According to LDA, Zr₃Ti₂Ag (P4/mmm, tetragonal) has a mean density of states in a window of roughly ±0.2 eV centred on EF of 1.235 states/eV per atom.

According to HISS, a (010) film of PtAg3 (about 8 Å thick ({110} on the underlying cubic axes), with Cu for the outermost Ag) has a mean density of states in a window of roughly ±0.2 eV centred on EF of 0.283 states/eV per atom.

At the r2SCAN level, the (100) surface of Sr2Ag2In (C2/c) (10.3 Å film) shows a mean density of states in a window of roughly ±0.2 eV centred on EF of 0.575 states/eV per atom.

At the MVS level, the (111) surface plane of β-Co (8.0 Å thick layer) shows a mean density of states in a window of roughly ±0.2 eV centred on EF of 0.865 states/eV per atom, a spin polarization P close to the Fermi level of -72.89 % and a highest spin magnetic moment among all atomic sites of 1.874 Bohr magnetons.

According to HSEsol, the (001) surface of Ta (Im-3m) (4.9 Å film) has a mean density of states in a window of roughly ±0.2 eV centred on EF of 0.692 states/eV per atom.

According to r2SCAN+SOC, Ta₄SnC₂P (P6̄m2, hexagonal) has a mean density of states in a window of roughly ±0.2 eV centred on EF of 0.371 states/eV per atom.

According to PBEsol, the (100) surface plane of Co₂Pt₂Ni₅ (C2/m, monoclinic) (10.2 Å thick layer) has a mean density of states in a window of roughly ±0.2 eV centred on EF of 1.346 states/eV per atom, a spin polarization P close to the Fermi level of -69.55 % and a highest spin magnetic moment among all atomic sites of 1.962 Bohr magnetons.

At the r2SCAN+SOC level, the (100) surface plane of HfAu₅ (C2/m, monoclinic) (13.2 Å thick layer) shows a mean density of states in a window of roughly ±0.2 eV centred on EF of 0.421 states/eV per atom.

According to r2SCAN, the (100) surface of W3Si4 (I4/mmm) (7.9 Å film) has a mean density of states in a window of roughly ±0.2 eV centred on EF of 0.490 states/eV per atom.

According to HSE06, Sc4RhInGa2 (R-3m) has a mean density of states in a window of roughly ±0.2 eV centred on EF of 0.351 states/eV per atom.

According to vdW-DF-cx, MoCoNi (P3m1, trigonal) has a mean density of states in a window of roughly ±0.2 eV centred on EF of 1.159 states/eV per atom, a Fermi-surface average of vF of 2.993 10⁵ m/s, a spin polarization P close to the Fermi level of -2.87 % and a highest spin magnetic moment among all atomic sites of 0.756 Bohr magnetons.

At the r2SCAN+D3(BJ)-ATM level, the (111) surface plane of Se (Pm3̄m, cubic) (6.4 Å thick layer) shows a mean density of states in a window of roughly ±0.2 eV centred on EF of 0.656 states/eV per atom.

At the PBEsol level, the (110) surface of Hf3Ru2Ni (P4/mmm) (11.3 Å film) shows a mean density of states in a window of roughly ±0.2 eV centred on EF of 0.767 states/eV per atom.

According to PBEsol, Hf3ZrC2Sn2 (P3m1) has a mean density of states in a window of roughly ±0.2 eV centred on EF of 0.381 states/eV per atom, a shear modulus (VRH average) of 94.86 GPa, an aggregate Young's modulus Y (VRH) of 234.1 GPa, an elastic modulus C11 of 261.4 GPa, an elastic modulus C12 of 63.65 GPa and an elastic modulus C13 of 101.6 GPa.

According to HSE06, Sc₂Hf₂Co₃ (R3̄m, rhombohedral) has a mean density of states in a window of roughly ±0.2 eV centred on EF of 0.261 states/eV per atom.

At the optB88-vdW level, Mg2Y3Au3Zn (Amm2) shows a mean density of states in a window of roughly ±0.2 eV centred on EF of 0.732 states/eV per atom.

At the r2SCAN level, the (001) surface plane of HoTiGe (P4/nmm, tetragonal) (7.6 Å thick layer) (remark: doubtful: the cell isn't fully relaxed) shows a mean density of states in a window of roughly ±0.2 eV centred on EF of 1.769 states/eV per atom, a spin polarization P close to the Fermi level of -82.04 % and a highest spin magnetic moment among all atomic sites of 3.805 Bohr magnetons.

According to HSE06, the (100) surface plane of Au₃Ag₅ (I4̄m2, tetragonal) (10.2 Å thick layer) has a mean density of states in a window of roughly ±0.2 eV centred on EF of 0.224 states/eV per atom.

According to PBEsol, the (111) surface of AuGa2 (Fm-3m) (7.0 Å film) has a mean density of states in a window of roughly ±0.2 eV centred on EF of 0.423 states/eV per atom.

According to HSE06, YSc₃Ni₄ (R3̄m, rhombohedral) has a mean density of states in a window of roughly ±0.2 eV centred on EF of 0.496 states/eV per atom.

At the r2SCAN+SOC level, the (110) surface plane of HfTi₂V₂N₅ (I4/mmm, tetragonal) (4.2 Å thick layer) shows a mean density of states in a window of roughly ±0.2 eV centred on EF of 0.529 states/eV per atom.

According to r2SCAN, Co4PtNi (Pmm2) has a mean density of states in a window of roughly ±0.2 eV centred on EF of 0.867 states/eV per atom, a spin polarization P close to the Fermi level of -68.37 % and a highest spin magnetic moment among all atomic sites of 2.056 Bohr magnetons.

According to r2SCAN, the (100) surface of perovskite SrIrO3 (Pnma) (5.6 Å film) has a mean density of states in a window of roughly ±0.2 eV centred on EF of 0.595 states/eV per atom.

According to BEEF-vdW, a (001)-oriented film of Mg₄Y₃Cu₂ (~8 Å thick, indexed on the ordered crystal's axes, outermost Y replaced by Sc) (remark: doubtful) has a mean density of states in a window of roughly ±0.2 eV centred on EF of 0.868 states/eV per atom.

According to r2SCAN, the (110) surface plane of ordered NbW₀.₅Mo₀.₅ (F4̄3m, cubic) (9.0 Å thick layer) (remark: doubtful) has a mean density of states in a window of roughly ±0.2 eV centred on EF of 0.848 states/eV per atom.

At the rVV10 level, a free-standing 2D crystal of Hf₂VSnS₈ (P2/m, monoclinic) (2 monolayers) shows a mean density of states in a window of roughly ±0.2 eV centred on EF of 0.302 states/eV per atom, a spin polarization P close to the Fermi level of 97.27 % and a highest spin magnetic moment among all atomic sites of 1.016 Bohr magnetons.

At the HSE06 level, In₂SbTe (P4/mmm, tetragonal) shows a mean density of states in a window of roughly ±0.2 eV centred on EF of 0.273 states/eV per atom and a Fermi-surface average of vF of 11.52 10⁵ m/s.

According to HSE06, the (010) surface plane of CoNiB (Fdd2, orthorhombic) (6.9 Å thick layer) has a mean density of states in a window of roughly ±0.2 eV centred on EF of 0.437 states/eV per atom.

At the PBEsol level, the (100) surface plane of Ru₄NiSi₅ (C2/m, monoclinic) (5.9 Å thick layer) shows a mean density of states in a window of roughly ±0.2 eV centred on EF of 0.653 states/eV per atom.

At the r2SCAN+rVV10 level, a sheet of SnAsTe3 (R3m) (2 layers) shows a mean density of states in a window of roughly ±0.2 eV centred on EF of 0.441 states/eV per atom.

According to r2SCAN, VCr₂Mn₃ (P4/mmm, tetragonal) has a mean density of states in a window of roughly ±0.2 eV centred on EF of 1.202 states/eV per atom.

According to HSE06, ZrAuIn (P6₃mc, hexagonal) has a mean density of states in a window of roughly ±0.2 eV centred on EF of 0.222 states/eV per atom.